First-principles data

CaC2-I in I4/mmm, (110) surface, 13.5 Å film
functional: LAK
VBM depth below vacuum: 5.24 eV